Calculations on an extra La atom in amorphous Ta3N5 (charge +3, Fermi level at mid-gap, mean over cells' lowest sites) with HSE06 on r²SCAN geometries (remark: not checked against measurements; a learned potential made the glass) yield an E_sol (ref. free La atom) of -10.42 eV.
With RPBE on rescaled r²SCAN geometries, we obtain for O trapped at a vacancy of N in Ta5N6 in P63/mcm (O next to 5 Ta and 1 N, including the vacancy's formation, O taken from H2O with release of H2, removed N referred to the pure element) (remark: not checked against measurements; the real crystal is probably full of vacancies, unlike this ideal one) an energy of solution ΔE_sol (ZPE not included) of 1.23 eV and a solution energy with zero-point vibrational energy (ZPVE) evaluated at the r2SCAN level of 1.02 eV.
With RPBE on r²SCAN geometries, we obtain for Bi_Si in TiSi in Pnma, No. 62 (chemical-potential range limited by precipitation of the pure elements or by vacancies forming spontaneously, without other compounds as competing phases) (remark: not checked against measurements) a solution energy of Bi under Ti-rich conditions, relative to bulk Bi of 1.89 eV and a solution energy of Bi under Si-rich conditions, relative to bulk Bi of 3.37 eV.
With RPBE on r²SCAN geometries, we obtain for Rh_N in TaN in P-62m, No. 189 (remark: not checked against measurements; may not be converged with the cell's size) a heat of solution of rhodium (references: bulk Rh, N2) of 6.59 eV.
Calculations on Cr on Ta's site in TaC in Fm-3m (rich limits set by the pure elements or spontaneous vacancies, ignoring other compounds) with PBEsol on r²SCAN geometries (remark: not checked against measurements) yield a solution energy of Cr under Ta-rich conditions, relative to bulk Cr of 0.94 eV and a solution energy of Cr under C-rich conditions, relative to bulk Cr of 0.51 eV.
With DD-PBE0 on r²SCAN geometries, we obtain for an isolated Co atom dissolved in a-SiOC (9% C, no H) (charge state q = 0, lowest-energy site per supercell, averaged over supercells) (remark: not checked against measurements; the glass is a bond-switching model; this method may prefer other sites) an E_sol (ref. free Co atom) of -1.43 eV.
With optB86b-vdW on r²SCAN geometries, we obtain for Co_i in ZrSi2 in Cmcm, No. 63 (remark: not checked against measurements) an E_sol(Co) vs. bulk Co of -1.28 eV.
Calculations on ruthenium interstitial in amorphous La2Hf2O7 (charge state -1, E_F at midgap, averaged over the lowest-energy site of each cell) with DD-PBE0 on r²SCAN geometries (remark: not checked against measurements; a learned potential made the glass) yield an E_sol (ref. free Ru atom) of -1.15 eV.
Calculations on iodine trapped by the aluminum vacancy in OsAl in Pm-3m, No. 221 (8 Os and 6 Al around I, counting Al vacancy formation relative to pure Al, I supplied by HI with loss of H2) with PBEsol on rescaled r²SCAN geometries (remark: not checked against measurements) yield an energy of solution ΔE_sol (ZPE not included) of 4.15 eV and a solution energy with zero-point vibrational energy (ZPVE) evaluated at the r2SCAN level of 4.18 eV.
With PBEsol on r²SCAN geometries, we obtain for an interstitial vanadium atom in W2N in I41/amd, No. 141 (remark: not checked against measurements; the host's order may not be its lowest) an E_sol(V) vs. bulk V of 5.85 eV.
Calculations on Os_N in Nb4N3 in I4/mmm, No. 139 (lowest of the nonequivalent sites, elemental-reference or zero-vacancy-energy bounds for the rich limits, equilibrium with other compounds disregarded) with RPBE on r²SCAN geometries (remark: not checked against measurements) yield a solution energy of Os under Nb-rich conditions, relative to bulk Os of 5.48 eV and a solution energy of Os under N-rich conditions, relative to bulk Os of 7.31 eV.
Calculations on Cd_Ir in IrSi in Pnma, No. 62 (chemical-potential range limited by precipitation of the pure elements or by vacancies forming spontaneously, without other compounds as competing phases) with RPBE on r²SCAN geometries (remark: not checked against measurements) yield a solution energy of Cd under Ir-rich conditions, relative to bulk Cd of 1.80 eV and a solution energy of Cd under Si-rich conditions, relative to bulk Cd of 0.47 eV.
With PBEsol on r²SCAN geometries, we obtain for silver interstitial in amorphous La2O3 (charge state -1, E_F at midgap, averaged over the lowest-energy site of each cell) (remark: not checked against measurements; a learned potential made the glass; the glass settled further in some cells; this method may prefer other sites) an E_sol vs. bulk Ag of 1.33 eV and an E_sol (ref. free Ag atom) of -1.75 eV.
Calculations on one Kr atom in vitreous InGaZnO4 (most favorable site in one cell, center to nearest glass atom 1.67 Å before insertion, shortest contact after insertion 2.75 Å for Kr–O) with r²SCAN on r²SCAN+rVV10 geometries (remark: not checked against measurements; a learned potential made the glass; bonds of the glass change; the energy may include a settling of the glass) yield an incorporation energy relative to the isolated gas species (negative if bound) of 2.02 eV.
Calculations on B trapped at a vacancy of C in Ta2C in P-3m1 (B next to 6 Ta, including the vacancy's formation, B taken from α-rhombohedral B, removed C referred to the pure element) with r²SCAN+rVV10 on rescaled r²SCAN geometries (remark: not checked against measurements) yield an energy of solution ΔE_sol (ZPE not included) of 0.61 eV.
Calculations on one He atom in vitreous Na2Si2O5 (most favorable site in one cell, center to nearest glass atom 2.51 Å before insertion, shortest contact after insertion 2.54 Å for He–Na) with r²SCAN on r²SCAN+rVV10 geometries (remark: not checked against measurements; a learned potential made the glass) yield an incorporation energy relative to the isolated gas species (negative if bound) of 0.02 eV.